crystal; system; method; remark; EA [eV]
indium monoselenide; atomically thin sheet; DFT (PBEsol); -; 4.32
GeSn2S3Se3; atomically thin sheet; DFT (r2SCAN); doubtful; 5.53
gallium selenide; atomically thin sheet, under an in-plane biaxial strain of +2.25%; PBEsol+D3; -; 4.12
GeSb2Se4; atomically thin sheet, under an in-plane biaxial strain of +1.6%; r2SCAN+rVV10; doubtful; 4.99
BN; sheet, -1.2% uniaxial strain along a shortest lattice vector; DFT (LDA); -; 1.42
platinum dioxide; atomically thin sheet; rSCAN; -; 5.37
BiSbTe3; atomically thin sheet; PBE+D3(BJ); -; 4.29
tungsten ditelluride; atomically thin sheet, ΔL/L0 = +1.6% along the in-plane direction orthogonal to a shortest lattice vector, other dimensions clamped; PW91; -; 3.84
germanium monoxide; atomically thin sheet, with the lattice vectors of NiO; hybrid DFT (HSE06); -; 3.29
Bi3SbTe6; atomically thin sheet; DFT (r2SCAN); doubtful; 4.39
cobalt(II) chloride; atomically thin sheet, uniaxial strain εxx = +0.75%, x ∥ shortest lattice vector; DFT (r2SCAN); -; 5.41
hafnia; atomically thin sheet; DFT (PBE); -; 2.98
ordered MoTe1.5S0.5; atomically thin sheet; hybrid DFT (HSE06); doubtful; 3.95
hafnium disulfide; atomically thin sheet; DFT (PBEsol); -; 5.27
Tl2ClI; sheet, +6% biaxial strain in its plane; rSCAN; doubtful; 2.84
gallium(II) sulfide; atomically thin sheet, in-plane uniaxial ε = +1.6%, ⊥ shortest lattice translation; HSE06@PBE; -; 3.59
ordered W0.5Mo0.5Se2; atomically thin sheet; DFT (PBE); -; 3.77
lead(II) oxide; atomically thin sheet; rSCAN; -; 1.89
SnCdSe2; atomically thin sheet, uniaxial Δa/a0 = +3% at fixed transverse dimensions, with a the shortest lattice vector; HSE06@PBE; doubtful; 4.05
Sb2SeTe2; atomically thin sheet; DFT (PBE); doubtful; 4.76
antimony sulfide; atomically thin sheet, under an in-plane biaxial strain of +1%; SCAN; -; 5.27
ordered MoSe0.5Te1.5; atomically thin sheet, uniaxial strain εxx = +0.5%, x ∥ shortest lattice vector; DFT (PBE); doubtful; 3.98
ZrSSe; atomically thin sheet; hybrid DFT (HSE06); doubtful; 4.97
gallium phosphide; atomically thin sheet; DFT (LDA); -; 4.02
W2S3Se; sheet, +4% uniaxial strain along a shortest lattice vector, other dimensions held; hybrid DFT (HSE06); doubtful; 3.83
bismuth telluride; atomically thin sheet; HSE06@PBE; -; 4.06
GeGaSbTe4; atomically thin sheet; PBE+rVV10L; doubtful; 5.04
Sc2Sb4Te9; atomically thin sheet; DFT (r2SCAN); -; 4.14
GST124; atomically thin sheet, uniaxial Δa/a0 = +4% at fixed transverse dimensions, with a the shortest lattice vector; DFT (PBE); doubtful; 4.60
SnSiS2Se2; sheet; RPBE; doubtful; 5.17
HfSSe; sheet; hybrid DFT (HSE06); doubtful; 4.80
ordered W0.5Mo0.5S2; atomically thin sheet, with the lattice vectors of WMoSe4; DFT (PBEsol); -; 4.79